Simulation summary

crystal & space group & functional & result & lab value \\
\hline
KFeSe2 & C2/c & DFT (PBE) & largest atomic moment 2.85 μB; magnetisation 0.00 T; lead of parallel spins over the best other order -350 meV per magnetic atom & ordered moment 3 μB (for Fe, moment perpendicular to chain) \\
Nb2FeCo3 & R-3m & DFT-LDA & largest atomic moment 0.95 μB; magnetisation 0.25 T; size of the spin polarisation at Fermi level 13 %; lead of parallel spins over the best other order 8 meV per magnetic atom & - \\